With HSE, we obtain for MgN8Si4Zn3 (C2) a volume per atom of 10 Å^3/atom.

With r²SCAN, we obtain for AgCu5Sb2Sn2 (Pm) a volume per atom of 18 Å^3/atom.

Calculations on Ni4PtU (R3m) with rVV10 yield a volume per atom of 14 Å^3/atom.

Calculations on Cr5V (Cmmm) with GGA-PBEsol yield a volume per atom of 11 Å^3/atom.

With EAM (force field), we obtain for Co9MoTa2 (P-3m1) a volume per atom of 12 Å^3/atom.

Calculations on B2IrLa2N2Rh (P-4m2) with PET-OMAD-S (machine-learned potential) yield a volume per atom of 14 Å^3/atom.

With LDA, we obtain for K2NiF4-type CoF4K2 a volume per atom of 14 Å^3/atom.

Calculations on In2S2SeSi (P-1) with r2SCAN+rVV10 yield a volume per atom of 26 Å^3/atom.